BaMn2P2 (I4/mmm)
functional: DFT (PBEsol)
product of resistivity and electron mean free path, averaged over directions: 19.65 10⁻¹⁶ Ω m²
ρ_0λ within the basal plane: 15.53 10⁻¹⁶ Ω m²
out-of-plane (c-axis) ρλ product: 41.80 10⁻¹⁶ Ω m²

TlInSSe (R3m)
functional: DFT (PBE)
electron band mass: 0.23 m0

Pt2Ge (P63/mmc), at 1.5 GPa
functional: DFT (PBEsol)
calculated band-gap energy: 0.00 eV

Li4RuIrO6 (C2)
functional: DFT (PBE)
volume: 9.2 Å3/atom